Calculated properties

LiMnOs3 (P212121); r²SCAN; ΔEf 0.14 eV atom⁻¹
Al9P (Pmm2); r²SCAN; ΔEf -0.12 eV atom⁻¹
F5FeMn (P-1); r2SCAN+U; ΔEf -2.75 eV atom⁻¹
GeMnO6Te (P312); r2SCAN+U+rVV10; ΔEf -1.49 eV atom⁻¹
AuCrCuO5 (P-1); r2SCAN+U; ΔEf -1.00 eV atom⁻¹
Al2B4Mn4O12Te (I-42m); r2SCAN+U; ΔEf -2.51 eV atom⁻¹
CrCuFeO3 (Cmcm); r2SCAN+U; ΔEf -1.37 eV atom⁻¹
Al7Li7Si8V (F-43m); r²SCAN; ΔEf -0.14 eV atom⁻¹
Ag2O5PtZr (C2/m); r²SCAN; ΔEf -1.35 eV atom⁻¹
chalcopyrite ZnGeP2 (I-42d); r²SCAN; ΔEf -0.29 eV atom⁻¹; vs expt.: formation enthalpy -96.7 kJ/mol
MgO3Si (P63/mmc), spin-paired calculation; r²SCAN; ΔEf -2.77 eV atom⁻¹; vs expt.: MgO3Si (Pbca): formation enthalpy -1546 kJ/mol (298 K)
Al2Ge2O7 (P2/m); r²SCAN; ΔEf -2.48 eV atom⁻¹
Ca2Si3S (R-3m); r²SCAN; ΔEf -1.00 eV atom⁻¹
BaC2Ni (P4/mmm); r²SCAN; ΔEf -0.11 eV atom⁻¹
AsGa5Sc (Pc); r²SCAN; ΔEf -0.39 eV atom⁻¹
Br6GeHgMo (P-1); r2SCAN+rVV10; ΔEf -0.61 eV atom⁻¹
Al10Cd3Cu2Fe9Mg4 (Pmmm); r2SCAN+rVV10; ΔEf -0.16 eV atom⁻¹
Y4O5 (P-3m1); r²SCAN; ΔEf -3.52 eV atom⁻¹
C2Ta5Zr (P21/m); r²SCAN; ΔEf -0.43 eV atom⁻¹
Ca3Se2Te (Cmcm); r²SCAN; ΔEf -1.98 eV atom⁻¹
B16Co7Mg2Sc10 (P6/mmm); r²SCAN; ΔEf -0.55 eV atom⁻¹
NO2Ta2 (P1); r²SCAN; ΔEf -2.23 eV atom⁻¹
OsPdS3 (P2/m); r2SCAN+rVV10; ΔEf -0.43 eV atom⁻¹
S3Zn2 (Pna21); r2SCAN+rVV10; ΔEf -0.57 eV atom⁻¹